formula	symmetry	case	method	cell volume per atom [Å³ per atom]
SnGe₇ (tin germanide)	Pmm2	-	HSE06	24.4
CdZn₆S₇ (cadmium zinc sulfide)	R3m	-	r²SCAN+rVV10	20.1
Ta2Nb3	Fmmm	-	TM	17.9
Ag2Ga2S3Te	C2	-1.5% biaxial strain in the (001) plane	r2SCAN	23.2
RbZnSb (rubidium zinc antimonide)	P6̄m2	-	PBEsol	32.9
Zr₂TiNb₆ intermetallic	Fmmm	at 9 GPa	r²SCAN+D3(BJ)	17.6
Mn4Ni4BiSb3	P-43m	-	PBEsol	16.7
Si₄GeSn₃	Pmm2	at 0.5 GPa	PBEsol	25.1